Simulation summary

According to r2SCAN, YAlTiO₅ (Pbam, #55) has a root-mean-square displacement of titanium atoms along a at 298 K of 0.054 angstrom, a r.m.s. amplitude of vibration of titanium parallel to the b axis at 298 K of 0.057 angstrom, an rms thermal displacement of Ti atoms parallel to c at 298 K of 0.056 angstrom, a root-mean-square displacement of oxygen atoms along a at 298 K of 0.077 angstrom, a r.m.s. amplitude of vibration of oxygen parallel to the b axis at 298 K of 0.071 angstrom and an rms thermal displacement of O atoms parallel to c at 298 K of 0.066 angstrom.
At the r2SCAN level, Sc₃BO₆ (Cmc2₁, #36) shows a root-mean-square displacement of oxygen atoms along a at 298 K of 0.071 angstrom, a r.m.s. amplitude of vibration of oxygen parallel to the b axis at 298 K of 0.072 angstrom and an rms thermal displacement of O atoms parallel to c at 298 K of 0.067 angstrom.
At the r2SCAN+rVV10 level, CH₅B₉Br₅Cs (P4/nmm, #129) shows an rms thermal displacement of Cs atoms parallel to c at 298 K of 0.194 angstrom, a r.m.s. amplitude of thermal vibration of Cs transverse to the c-axis at T = 298 K of 0.221 angstrom, an rms thermal displacement of B atoms parallel to c at 298 K of 0.154 angstrom, a r.m.s. amplitude of thermal vibration of B transverse to the c-axis at T = 298 K of 0.155 angstrom, an rms thermal displacement of C atoms parallel to c at 298 K of 0.140 angstrom and a r.m.s. amplitude of thermal vibration of C transverse to the c-axis at T = 298 K of 0.184 angstrom.
According to r2SCAN, Na₅Er₄Si₄O₁₆F (I-4, #82) has an rms thermal displacement of O atoms parallel to c at 298 K of 0.088 angstrom, a r.m.s. amplitude of thermal vibration of O transverse to the c-axis at T = 298 K of 0.086 angstrom, an rms thermal displacement of F atoms parallel to c at 298 K of 0.111 angstrom and a r.m.s. amplitude of thermal vibration of F transverse to the c-axis at T = 298 K of 0.092 angstrom.
At the r2SCAN level, huntite-type YGa₃(BO₃)₄ (R32, #155) shows an rms thermal displacement of Y atoms parallel to c at 298 K of 0.076 angstrom, a r.m.s. amplitude of thermal vibration of Y transverse to the c-axis at T = 298 K of 0.079 angstrom, an rms thermal displacement of Ga atoms parallel to c at 298 K of 0.066 angstrom, a r.m.s. amplitude of thermal vibration of Ga transverse to the c-axis at T = 298 K of 0.061 angstrom, an rms thermal displacement of B atoms parallel to c at 298 K of 0.077 angstrom and a r.m.s. amplitude of thermal vibration of B transverse to the c-axis at T = 298 K of 0.064 angstrom.
At the r2SCAN level, YCuZnAs₂ (P3m1, #156) shows an rms thermal displacement of As atoms parallel to c at 298 K of 0.086 angstrom and a r.m.s. amplitude of thermal vibration of As transverse to the c-axis at T = 298 K of 0.084 angstrom.
At the r2SCAN level, RhAsS (Pca2₁, #29) shows a root-mean-square displacement of rhodium atoms along a at 298 K of 0.053 angstrom, a r.m.s. amplitude of vibration of rhodium parallel to the b axis at 298 K of 0.052 angstrom, an rms thermal displacement of Rh atoms parallel to c at 298 K of 0.053 angstrom, a root-mean-square displacement of arsenic atoms along a at 298 K of 0.057 angstrom, a r.m.s. amplitude of vibration of arsenic parallel to the b axis at 298 K of 0.057 angstrom and an rms thermal displacement of As atoms parallel to c at 298 K of 0.057 angstrom.
According to r2SCAN, YAsSe (Pnma, #62) has a root-mean-square displacement of selenium atoms along a at 298 K of 0.081 angstrom, a r.m.s. amplitude of vibration of selenium parallel to the b axis at 298 K of 0.074 angstrom and an rms thermal displacement of Se atoms parallel to c at 298 K of 0.075 angstrom.